{"compound": "Te2As2Se", "space_group": "C2/m", "method": "rVV10", "theoretical VBM–CBM gap [eV]": 0.25, "experiment": "Te2As2Se (amorphous): optical gap 1.2 eV (absorption gap extrapolated to 0 K)"}
{"compound": "Mg₂SeTe", "space_group": "#156", "system": "1.5 GPa", "method": "r²SCAN", "cell length a [Å]": 4.344, "cell parameter along the c axis [Å]": 7.057, "density [g/cc]": 3.675, "mean nearest-neighbor separation [Å]": 2.603, "shortest Se–X distance (X in the first shell) [Å]": 2.547, "longest center-to-vertex distance in the Se coordination polyhedron [Å]": 2.601}